Relaxed structures from a DFT study of interstitial O at the perfect basal screw dislocation in AlN (P63mc)

They can include metastable forms and reference structures, such as a clean host or a free molecule. Learned potentials proposed many of the starting structures, and made any amorphous part.

The defect in the dipole's cell (Al288N288O, charge +1, net moment 1 μB), relaxed in r2SCAN:
577
Lattice="16.2484 -14.9327 1.5532 16.1962 14.9327 -1.5536 0 0 12.4276" pbc="T T T"
N 22.721 7.219 -0.612
Al 10.138 7.728 -0.627
Al 22.711 5.338 -0.509
N 11.934 7.156 -0.454
Al 20.925 7.789 -0.461
Al 11.935 10.218 -0.48
N 20.936 4.705 -0.357
Al 11.948 5.264 -0.395
N 17.337 7.171 -0.365
Al 15.542 7.752 -0.366
N 15.546 9.646 -0.372
N 20.934 9.681 -0.446
Al 17.337 10.245 -0.358
N 15.547 4.679 -0.284
Al 17.337 5.276 -0.292
N 17.335 12.141 -0.288
Al 15.547 12.725 -0.273
N 11.931 2.19 -0.167
Al 20.906 2.804 -0.212
N 17.328 2.191 -0.125
Al 15.537 2.783 -0.136
N 15.566 -0.298 0.114
Al 17.352 0.294 0.08
N 20.963 -0.31 0.158
Al 11.961 0.289 0.159
Al 22.74 0.289 0.22
N 3.765 2.197 0.184
Al 29.065 2.781 0.246
Al 15.561 -2.195 0.262
Al 20.952 -2.213 0.349
N 11.964 -2.79 0.366
N 10.201 -0.302 0.356
N 22.736 -2.814 0.537
Al 10.178 -2.186 0.515
N 25.386 2.249 0.468
Al 7.44 2.784 0.51
Al 22.745 -4.71 0.58
N 7.437 4.681 0.57
N 10.164 -5.25 0.656
Al 25.43 5.32 0.71
N 26.393 -5.312 0.881
Al 26.387 -2.198 0.934
Al 9.225 5.26 0.942
N 9.215 7.163 0.918
Al 23.636 7.801 0.917
Al 6.533 -4.653 0.953
N 6.522 -2.758 0.976
N 26.399 -0.303 1.027
N 23.643 4.715 1.017
Al 23.649 2.814 1.082
N 20.028 7.187 1.108
Al 12.846 7.742 1.101
N 12.85 9.633 1.077
Al 20.028 10.26 1.125
N 28.174 -2.815 1.165
Al 4.731 -2.193 1.181
N 9.177 2.189 1.233
N 12.853 4.681 1.188
Al 20.023 5.294 1.194
N 14.64 7.163 1.188
Al 18.232 7.766 1.182
N 18.236 9.661 1.189
Al 14.645 10.229 1.177
Al 6.48 0.325 1.311
N 18.237 4.688 1.271
Al 14.647 5.267 1.253
N 14.647 12.125 1.258
Al 18.231 12.735 1.276
N 4.717 -0.298 1.379
N 31.797 -0.31 1.441
Al 28.16 0.266 1.369
N 14.633 2.191 1.435
N 20.002 2.192 1.37
Al 12.844 2.787 1.373
Al 18.219 2.79 1.408
Al 1.128 0.294 1.467
Al 14.656 0.292 1.649
N 14.647 -12.749 1.696
Al 18.232 -12.143 1.706
N 12.877 -0.3 1.729
N 18.253 -0.304 1.659
Al 20.033 0.298 1.657
N 18.244 -10.246 1.849
N 14.661 -2.789 1.834
Al 18.247 -2.203 1.817
N 28.122 2.175 1.775
Al 4.676 2.8 1.778
Al 14.662 -9.657 1.883
Al 20.038 -9.656 1.923
N 14.653 -7.762 1.934
Al 18.244 -7.175 1.93
N 18.247 -5.281 1.914
Al 14.659 -4.682 1.925
N 20.034 -2.803 1.897
Al 12.869 -2.195 1.89
N 23.701 -0.329 1.893
Al 9.223 0.277 1.902
N 6.433 2.179 1.934
N 12.867 -10.255 1.968
N 20.038 -7.764 2.003
Al 12.865 -7.154 2.025
N 12.866 -5.267 2.024
Al 20.041 -4.701 1.969
Al 26.355 2.812 2.034
N 9.238 -2.767 2.116
Al 23.66 -2.229 2.086
Al 6.499 5.258 2.113
N 9.229 -7.725 2.231
Al 23.662 -7.205 2.204
N 23.667 -5.308 2.154
Al 9.249 -4.663 2.223
N 26.363 4.694 2.207
Al 25.456 -4.729 2.391
N 25.441 -2.836 2.43
N 7.451 -5.238 2.486
Al 7.455 -2.18 2.518
N 10.158 4.682 2.543
N 22.726 7.189 2.489
Al 10.132 7.756 2.482
Al 25.43 0.244 2.568
Al 22.719 5.293 2.578
Al 20.932 7.778 2.646
Al 11.961 10.196 2.627
N 3.825 -2.78 2.735
Al 29.112 -2.22 2.738
N 7.501 -0.285 2.722
N 22.66 2.164 2.728
N 20.931 4.7 2.746
Al 11.945 5.275 2.711
N 11.928 7.176 2.652
N 17.335 7.172 2.743
Al 15.541 7.753 2.74
N 15.542 9.647 2.733
N 20.938 9.674 2.662
Al 17.335 10.246 2.749
Al 10.154 2.795 2.774
N 15.546 4.68 2.823
Al 17.336 5.276 2.817
N 17.33 12.142 2.819
Al 15.54 12.724 2.831
N 29.108 -0.326 2.9
N 11.931 2.192 2.942
Al 20.903 2.803 2.882
N 2.028 -0.3 2.994
Al 3.807 0.308 2.982
Al 30.877 0.282 3.002
N 17.326 2.19 2.985
Al 15.536 2.784 2.972
N 17.333 -12.741 3.239
N 15.56 -0.3 3.221
Al 17.344 0.292 3.188
Al 15.547 -12.149 3.269
N 20.935 -0.322 3.256
Al 11.962 0.291 3.267
Al 22.694 0.296 3.292
N 3.767 2.198 3.292
Al 29.034 2.77 3.347
N 15.552 -10.254 3.421
Al 17.346 -9.658 3.413
N 17.349 -2.793 3.382
Al 15.558 -2.198 3.37
Al 20.928 -2.222 3.445
N 20.949 -10.235 3.478
N 17.344 -7.763 3.478
Al 15.552 -7.173 3.487
N 15.555 -5.279 3.48
N 20.945 -5.297 3.541
Al 17.348 -4.69 3.46
N 11.963 -2.794 3.474
N 10.203 -0.302 3.463
Al 11.958 -9.653 3.554
N 11.948 -7.759 3.581
Al 20.944 -7.192 3.572
Al 11.959 -4.684 3.583
N 22.71 -2.839 3.607
Al 10.179 -2.185 3.622
N 25.378 2.143 3.567
Al 7.44 2.785 3.617
N 22.746 -7.771 3.742
Al 22.735 -4.729 3.67
N 7.438 4.683 3.676
Al 10.154 -7.16 3.764
N 10.162 -5.263 3.764
Al 25.435 5.252 3.805
Al 26.45 -2.339 3.945
N 26.383 -5.257 3.994
N 26.472 -0.455 4.013
Al 9.224 5.268 4.046
N 9.213 7.175 4.021
Al 23.643 7.777 4.015
Al 6.534 -4.657 4.062
N 6.522 -2.761 4.084
N 23.642 4.681 4.116
Al 23.64 2.782 4.157
N 20.028 7.183 4.214
Al 12.847 7.741 4.214
N 12.854 9.631 4.194
Al 20.028 10.257 4.23
N 28.216 -2.852 4.264
Al 4.732 -2.194 4.289
N 9.176 2.189 4.339
N 12.853 4.686 4.294
Al 20.025 5.289 4.299
N 14.641 7.163 4.296
Al 18.233 7.765 4.289
N 18.235 9.66 4.295
Al 14.648 10.228 4.287
Al 6.48 0.326 4.418
N 18.239 4.686 4.378
Al 14.648 5.268 4.362
N 14.644 12.124 4.367
Al 18.228 12.735 4.382
N 4.718 -0.298 4.488
N 31.778 -0.31 4.539
Al 28.172 0.241 4.459
N 14.634 2.192 4.544
N 20.01 2.188 4.476
Al 12.845 2.79 4.48
Al 18.225 2.789 4.515
Al 1.117 0.292 4.57
N 14.63 -12.751 4.803
Al 18.233 -12.143 4.815
N 12.878 -0.3 4.837
N 18.244 -0.307 4.765
Al 14.657 0.292 4.758
Al 20.021 0.293 4.762
N 14.659 -2.792 4.942
Al 18.247 -2.205 4.926
N 23.661 -0.403 4.945
N 28.099 2.134 4.895
Al 4.676 2.801 4.886
N 18.246 -10.247 4.958
Al 14.648 -9.665 4.991
Al 20.038 -9.655 5.032
N 14.646 -7.769 5.041
Al 18.244 -7.175 5.038
N 18.248 -5.28 5.022
Al 14.655 -4.688 5.032
N 20.039 -2.804 5.011
Al 12.869 -2.194 4.996
Al 9.223 0.277 5.008
N 6.433 2.18 5.04
N 12.851 -10.269 5.083
N 20.038 -7.764 5.112
Al 12.854 -7.176 5.128
N 12.862 -5.282 5.128
Al 20.042 -4.702 5.079
N 9.237 -2.767 5.221
Al 23.558 -2.303 5.174
Al 26.311 2.681 5.178
Al 6.499 5.261 5.217
N 9.238 -7.773 5.335
Al 23.665 -7.183 5.315
N 23.675 -5.263 5.267
Al 9.247 -4.663 5.325
N 26.335 4.605 5.331
Al 25.46 -4.679 5.52
Al 25.445 -0.476 5.493
N 7.456 -5.255 5.588
N 25.446 -2.681 5.553
Al 7.455 -2.178 5.624
N 10.157 4.682 5.647
N 22.726 7.186 5.588
Al 10.129 7.759 5.585
Al 22.719 5.292 5.673
Al 20.932 7.776 5.75
Al 11.957 10.202 5.74
N 3.822 -2.781 5.841
N 7.502 -0.285 5.829
N 22.7 2.176 5.846
Al 11.943 5.275 5.818
N 11.925 7.175 5.759
N 17.337 7.17 5.85
Al 15.543 7.753 5.849
N 15.544 9.648 5.842
N 20.938 9.672 5.767
Al 29.107 -2.231 5.853
Al 10.153 2.795 5.879
N 15.55 4.678 5.93
N 20.935 4.695 5.851
Al 17.34 5.274 5.925
Al 17.336 10.246 5.856
N 17.328 12.142 5.926
Al 15.538 12.725 5.939
N 29.093 -0.336 6.009
N 11.93 2.192 6.047
Al 20.919 2.798 5.983
N 2.019 -0.3 6.099
Al 3.802 0.307 6.088
Al 30.867 0.279 6.105
N 17.335 2.19 6.095
Al 15.542 2.782 6.081
N 17.328 -12.743 6.344
N 15.565 -0.3 6.33
N 20.933 -0.316 6.345
Al 17.352 0.291 6.3
Al 15.54 -12.152 6.371
Al 11.962 0.29 6.373
Al 22.694 0.304 6.361
N 3.764 2.197 6.398
Al 29.04 2.784 6.444
N 15.551 -10.257 6.525
Al 17.344 -9.658 6.518
N 17.352 -2.79 6.493
Al 15.56 -2.197 6.477
N 20.95 -10.234 6.585
N 17.344 -7.763 6.585
Al 15.552 -7.172 6.59
N 15.557 -5.278 6.585
Al 17.35 -4.687 6.568
N 11.964 -2.792 6.578
Al 20.935 -2.215 6.566
N 10.203 -0.303 6.569
Al 11.933 -9.678 6.662
N 11.936 -7.776 6.691
Al 20.945 -7.188 6.68
N 20.949 -5.292 6.651
Al 11.959 -4.68 6.682
Al 10.178 -2.185 6.728
Al 7.439 2.784 6.723
N 22.748 -7.767 6.844
Al 22.737 -4.72 6.808
N 22.725 -2.83 6.756
N 7.437 4.682 6.781
Al 10.152 -7.151 6.856
N 10.163 -5.259 6.862
Al 25.426 5.315 6.89
N 25.345 2.183 6.98
N 26.38 -5.249 7.091
N 26.435 -0.428 7.114
N 9.214 7.169 7.124
Al 23.636 7.791 7.116
Al 6.535 -4.66 7.163
N 6.522 -2.763 7.187
Al 26.441 -2.301 7.228
N 23.637 4.732 7.231
Al 9.223 5.264 7.151
Al 23.603 2.854 7.327
N 20.032 7.181 7.32
Al 12.848 7.737 7.321
N 12.856 9.625 7.297
Al 20.028 10.259 7.336
N 28.212 -2.84 7.384
Al 4.731 -2.195 7.394
N 9.176 2.188 7.445
N 12.854 4.684 7.399
Al 20.032 5.286 7.407
N 14.642 7.161 7.401
Al 18.235 7.764 7.395
N 18.236 9.66 7.402
Al 14.646 10.23 7.395
Al 6.479 0.325 7.524
N 18.246 4.684 7.485
Al 14.649 5.266 7.468
N 14.644 12.13 7.475
Al 18.228 12.735 7.488
N 4.716 -0.299 7.593
N 31.766 -0.308 7.646
Al 28.154 0.269 7.559
N 14.635 2.192 7.649
N 20.038 2.191 7.59
Al 12.845 2.788 7.585
Al 18.241 2.785 7.624
Al 1.111 0.292 7.677
N 14.625 -12.752 7.907
Al 18.229 -12.144 7.921
N 12.879 -0.301 7.942
N 18.267 -0.3 7.877
Al 14.659 0.292 7.865
Al 20.057 0.294 7.879
N 14.662 -2.788 8.048
Al 18.253 -2.2 8.036
N 23.603 -0.325 7.979
N 28.105 2.186 7.996
Al 4.675 2.799 7.992
N 18.244 -10.247 8.063
Al 14.653 -9.658 8.09
Al 20.038 -9.655 8.139
N 14.649 -7.763 8.144
Al 18.245 -7.173 8.144
N 18.251 -5.277 8.129
Al 14.658 -4.682 8.136
N 20.045 -2.792 8.126
Al 12.87 -2.195 8.102
Al 9.222 0.276 8.114
Al 25.222 0.559 8.06
N 6.432 2.178 8.146
N 12.857 -10.255 8.185
N 20.039 -7.762 8.219
Al 12.861 -7.157 8.221
N 12.865 -5.27 8.225
Al 20.045 -4.693 8.19
N 9.238 -2.768 8.326
Al 23.663 -2.214 8.305
Al 26.421 2.992 8.263
Al 6.497 5.254 8.324
N 9.234 -7.73 8.424
Al 23.663 -7.193 8.426
N 23.674 -5.289 8.38
Al 9.248 -4.665 8.43
N 26.388 4.826 8.414
Al 25.461 -4.712 8.648
N 7.452 -5.245 8.694
N 25.461 -2.793 8.716
Al 7.455 -2.18 8.729
N 22.726 7.212 8.699
Al 10.134 7.738 8.696
N 10.158 4.679 8.753
Al 22.717 5.328 8.792
Al 11.957 10.189 8.846
N 3.822 -2.78 8.946
N 7.501 -0.286 8.934
Al 11.947 5.269 8.926
N 11.933 7.166 8.869
Al 20.929 7.786 8.857
N 15.543 9.647 8.949
N 20.936 9.679 8.874
Al 29.105 -2.232 8.972
N 22.736 2.199 9.011
Al 10.154 2.793 8.985
N 15.55 4.678 9.037
N 20.944 4.698 8.963
Al 17.341 5.274 9.03
N 17.338 7.17 8.955
Al 15.542 7.752 8.955
Al 17.335 10.246 8.963
N 17.33 12.142 9.033
N 29.055 -0.32 9.122
Al 20.933 2.795 9.11
Al 15.54 12.724 9.05
N 2.02 -0.3 9.202
Al 3.802 0.306 9.192
Al 30.86 0.279 9.214
N 11.93 2.189 9.152
N 17.336 2.191 9.197
Al 15.542 2.782 9.185
N 15.57 -0.298 9.435
Al 17.357 0.294 9.405
N 17.323 -12.743 9.45
Al 15.536 -12.15 9.476
N 20.988 -0.299 9.478
Al 11.961 0.288 9.479
Al 22.783 0.303 9.549
N 3.764 2.196 9.503
N 15.548 -10.254 9.629
Al 17.344 -9.656 9.624
N 17.354 -2.788 9.598
Al 15.562 -2.194 9.583
Al 29.044 2.791 9.562
N 20.947 -10.238 9.691
N 17.344 -7.762 9.691
Al 15.553 -7.168 9.696
N 15.557 -5.274 9.691
Al 17.351 -4.685 9.674
N 11.965 -2.792 9.684
Al 20.961 -2.203 9.673
N 10.202 -0.304 9.676
Al 11.988 -9.593 9.765
N 11.966 -7.716 9.795
Al 20.95 -7.184 9.786
N 20.958 -5.284 9.756
Al 11.961 -4.681 9.789
Al 10.179 -2.187 9.834
Al 7.439 2.78 9.829
Al 22.749 -4.699 9.905
N 22.75 -2.798 9.851
N 25.41 1.218 9.905
N 25.454 2.615 9.894
N 7.436 4.676 9.888
N 22.745 -7.779 9.952
Al 10.158 -7.148 9.963
N 10.163 -5.254 9.969
Al 25.443 5.348 10.024
N 26.392 -5.293 10.206
N 9.211 7.156 10.233
Al 23.636 7.803 10.232
Al 6.534 -4.656 10.271
N 6.522 -2.76 10.294
Al 26.431 -2.317 10.323
Al 9.222 5.256 10.259
N 23.639 4.779 10.353
N 20.031 7.186 10.427
Al 12.847 7.74 10.432
N 12.853 9.63 10.414
Al 20.027 10.262 10.443
N 28.22 -2.864 10.484
Al 4.731 -2.194 10.5
Al 23.579 2.915 10.491
N 12.855 4.678 10.506
Al 20.029 5.291 10.514
N 14.642 7.161 10.508
Al 18.234 7.765 10.501
N 18.236 9.66 10.508
Al 14.645 10.228 10.504
Al 6.479 0.324 10.631
N 9.176 2.187 10.552
N 18.242 4.688 10.592
Al 14.648 5.266 10.573
N 14.646 12.123 10.586
Al 18.23 12.736 10.595
O 26.694 -0.6 10.735
N 4.716 -0.298 10.698
N 31.774 -0.308 10.748
N 20.019 2.195 10.695
Al 12.846 2.784 10.691
Al 18.231 2.789 10.729
Al 1.116 0.293 10.78
Al 28.248 0.259 10.75
N 14.635 2.19 10.754
N 14.624 -12.752 11.017
Al 18.231 -12.143 11.025
N 12.879 -0.3 11.049
N 18.269 -0.3 10.981
Al 14.659 0.291 10.97
Al 20.056 0.3 10.983
Al 18.258 -2.2 11.14
N 28.101 2.167 11.111
Al 4.675 2.798 11.098
N 18.244 -10.246 11.168
Al 14.66 -9.654 11.202
Al 20.038 -9.654 11.244
Al 18.246 -7.172 11.25
N 18.252 -5.276 11.234
Al 14.662 -4.677 11.244
N 14.663 -2.785 11.154
N 20.05 -2.794 11.223
Al 12.87 -2.195 11.209
N 23.721 -0.367 11.227
Al 9.222 0.274 11.221
N 12.86 -10.245 11.293
N 14.654 -7.759 11.253
N 20.039 -7.762 11.323
Al 12.871 -7.138 11.339
N 12.868 -5.255 11.339
Al 20.048 -4.694 11.293
N 6.432 2.177 11.254
N 9.238 -2.766 11.434
Al 23.674 -2.243 11.427
Al 6.497 5.252 11.43
N 9.235 -7.706 11.545
Al 23.66 -7.199 11.528
N 23.668 -5.298 11.481
Al 9.249 -4.664 11.539
Al 26.408 2.956 11.494
N 26.39 4.806 11.552
Al 25.464 -4.733 11.747
N 7.451 -5.236 11.804
N 25.449 -2.843 11.803
Al 7.455 -2.181 11.837
Al 25.466 0.285 11.79
N 10.157 4.678 11.862
N 7.501 -0.286 12.041
N 3.824 -2.778 12.054
Al 29.105 -2.228 12.078
N 22.676 2.18 12.072
Al 10.153 2.792 12.093
N 2.022 -0.298 12.309
N 29.145 -0.328 12.263
Al 3.804 0.307 12.3
Al 30.901 0.283 12.34
N 17.33 -12.743 12.556
Al 15.546 -12.149 12.583
N 15.554 -10.253 12.737
Al 17.348 -9.656 12.731
N 17.352 -2.79 12.7
N 20.946 -10.239 12.797
N 17.346 -7.762 12.797
Al 15.555 -7.168 12.806
N 15.557 -5.274 12.799
Al 17.351 -4.687 12.779
Al 11.986 -9.6 12.879
N 11.964 -7.72 12.901
Al 20.948 -7.187 12.892
N 20.953 -5.29 12.862
Al 11.961 -4.678 12.903
N 22.743 -7.783 13.058
Al 10.159 -7.143 13.084
